{"compound": "hydroxylated (0001) surface of α-Al2O3 with a bridging OH density of 15.3 nm⁻²", "system": "Al atom (in C2H6Al; bonded to 2 C, and to 2 O of the surface) of the adsorbed product of the step O-H* + AlMe3 → O-AlMe2* + CH4, adsorbed at a surface density of 0.73 × 10¹⁴ per cm²", "method": "r2SCAN ΔSCF on r2SCAN+rVV10 geometries", "remark": "its lab check passed, but had no case like this; its calibration, in a metal, may not carry over; the product may have lower forms", "Al 2p3/2 XPS peak position on a binding-energy scale zeroed at the adsorbate-free surface's vacuum level and calibrated with one measured line [eV]": 76.86}